{"compound": "MnPdS2", "space_group": "R-3m", "system": "(11-20) surface, 7.8 Å film", "method": "r2SCAN", "calculated band gap [eV]": 0.00}
{"compound": "GaO", "space_group": "Immm, orthorhombic", "system": "(010) face, slab thickness = 9.9 Å", "method": "HISS", "calculated band gap [eV]": 3.82}
{"compound": "Cd₃Mg₂S₅", "space_group": "R-3m, rhombohedral", "system": "(11-20) face, slab thickness = 5.6 Å", "method": "PBEsol+D3(BJ)", "calculated band gap [eV]": 0.00}
{"compound": "CuPdSc₂", "space_group": "P4/mmm, tetragonal", "system": "(110) face, slab thickness = 4.6 Å", "method": "HSE06", "calculated band gap [eV]": 0.00}
{"compound": "InSbS", "space_group": "Pm, monoclinic", "method": "rev-vdW-DF2", "calculated band gap [eV]": 0.69}
{"compound": "CuNiLaCa", "space_group": "Amm2, orthorhombic", "system": "(110) face, slab thickness = 5.7 Å", "method": "HSE06", "calculated band gap [eV]": 0.00}
{"compound": "Ir₃Ru₂NiBa₃Sb₂As₄", "space_group": "P1, triclinic", "method": "PBEsol", "calculated band gap [eV]": 0.00}
{"compound": "SnCaBa", "system": "slab cut parallel to the (001) plane, ~10 Å thick, outermost Ba replaced by Sr", "method": "HSE06", "calculated band gap [eV]": 0.62}
{"compound": "MoV₂Nb", "space_group": "P4/mmm, tetragonal", "system": "(110) face, slab thickness = 4.3 Å", "method": "HSE06", "calculated band gap [eV]": 0.00}
{"compound": "CuZr₂Ge₄", "space_group": "Cmcm, orthorhombic", "system": "(001) face, slab thickness = 9.4 Å", "method": "SG4", "calculated band gap [eV]": 0.00}
{"compound": "Al₂CuPd₆", "space_group": "Fmmm, orthorhombic", "system": "(100) face, slab thickness = 8.0 Å", "method": "BLYP", "calculated band gap [eV]": 0.00}
{"compound": "Co₂SiGe", "space_group": "Cm, monoclinic", "method": "PBEsol", "calculated band gap [eV]": 0.00}